Simulation summary

1. CoZrN<sub>2</sub>Cl (#22): DFT (PBEsol) density of states within about 0.4 eV of the Fermi level 0.575 states/eV per atom, largest spin moment on one atom 1.652 μB
2. ordered ZnS<sub>0.5</sub>Se<sub>0.5</sub> (#160): HSE06@PBE computed band gap 2.58 eV
3. CoZn<sub>4</sub>O<sub>5</sub> (#156): PBE+U density of states within about 0.4 eV of the Fermi level 0.320 states/eV per atom
4. PbSnSe<sub>2</sub> (#99): rev-vdW-DF2 density 7.180 g/cm³, mean distance to the nearest neighbour 2.920 Å, lattice constant a 5.233 Å, mean distance from the Se site to its 4 nearest neighbours 2.947 Å
5. HSbTe<sub>3</sub> (#148): DFT (PBEsol) formation energy 0.19 eV per atom
6. GdMn2 (F-43m): DFT (LDA) (remark: not the ground state) density of states within about 0.2 eV of the Fermi level 1.758 states/eV per atom, spin polarisation near the Fermi level 29.55 %, largest spin moment on one atom 6.940 μB
7. WReO6 (P4/mmm), +0.75% biaxial strain in the (001) plane: SevenNet-0 (machine-learned potential) volume 14.2 Å³ per atom
8. Ba3ZrSn2O9 (Cmmm), -1.5% biaxial strain in the (001) plane: DFT (PBE) (remark: doubtful) hole mass (harmonic mean over directions) 1.106 m_e, energy relative to the unstrained cell 6.756 meV/atom
9. In<sub>2</sub>ScAlO<sub>6</sub> (#187): DFT (r2SCAN) shear modulus (Hill average) 75.82 GPa, Young's modulus (Hill average) 200.3 GPa, elastic constant C11 286.1 GPa, elastic constant C12 168.3 GPa, elastic constant C13 119.9 GPa
10. TaW (Cmmm): DFT (r2SCAN) density of states within about 0.2 eV of the Fermi level 0.723 states/eV per atom, mean Fermi velocity 6.572 10⁵ m/s
11. GeSe (P63mc): r²SCAN+rVV10 (remark: doubtful: it includes the strain energy of another functional's geometry) formation energy -0.01 eV per atom [observed: GeSe (Pnma): formation enthalpy -50.3 kJ/mol (298.15 K)]
12. LiMnSiO<sub>4</sub> (#19): PBE+U largest spin moment on one atom 3.900 μB